First-principles data

NaTbTe2 [R-3m] by MACE-MPA-0 (machine-learned potential) => incompressibility 27 GPa
Ag2CdSiSe4 [Pmn21, No. 31] by MACE-MPA-0+D3(BJ) (machine-learned potential) => incompressibility 49 GPa
La3RuGa2Zn3 [P-62m, No. 189] by r2SCAN => incompressibility 56 GPa
BiCsSe2 [R-3m, No. 166] by r2SCAN => incompressibility 35 GPa
Sc4Li3Zn [P4/mmm, No. 123], at the lattice parameters of Sc4Pd3Zn by PBEsol => incompressibility 69 GPa
Cu7Ag2 [P-31m] by MACE-MPA-0 (machine-learned potential) => incompressibility 118 GPa
CdHf2Mo [P4/mmm, No. 123] by PET-MAD-S 1.6 (machine-learned potential) => incompressibility 117 GPa
La2Au6Al [P-3m1, No. 164] by PBEsol => incompressibility 107 GPa
Mg2ZrGeO6 [R3, No. 146] by PBEsol => incompressibility 185 GPa
WIr2Co [Ama2, No. 40] by SevenNet-0 (machine-learned potential) => incompressibility 290 GPa
PtAuSe2 [P2/m, No. 10] by MACE-MPA-0 (machine-learned potential) => incompressibility 65 GPa
W2SSeTe2 [P3m1] by rev-vdW-DF2 => incompressibility 47 GPa
Cs2LiBiCl6 [Fm-3m, No. 225], at the lattice parameters of Cs2LiInCl6 by r2SCAN => incompressibility 35 GPa
PtCu6Al7 [P2/m, No. 10] by MACE-MPA-0 (machine-learned potential) (remark: doubtful: it relaxed to a cell whose proportions differ from the given one's by over 8%) => incompressibility 128 GPa
BiAsTe [Pnma, No. 62] by r2SCAN => incompressibility 21 GPa
Ti7Sb [I4/mmm] by PET-MAD-S 1.6 (machine-learned potential) => incompressibility 100 GPa
Zn4Se3S [P-43m] by PBEsol => incompressibility 68 GPa
Pd5RhCo10 [C222] by PET-OMat-S (machine-learned potential) => incompressibility 150 GPa
In3Al2Ga2Sb2As5 [Cm, No. 8] by PET-OMat-S (machine-learned potential) => incompressibility 50 GPa
MnCr2Co5 [Cmmm] by r2SCAN => incompressibility 294 GPa
Cs4KCuO2Te [P4/mmm, No. 123], at the lattice parameters of Cs4KCuO2Se by SevenNet-l3i5 (machine-learned potential) => incompressibility 20 GPa
Cu2Ga2SSe3 [P1] by PET-OMat-S+D3(BJ) (machine-learned potential) => incompressibility 72 GPa
Sr2Ni3O5 [Immm, No. 71] by MACE-MPA-0 (machine-learned potential) => incompressibility 93 GPa
VMnFeGa [F-43m, No. 216] by PBEsol => incompressibility 235 GPa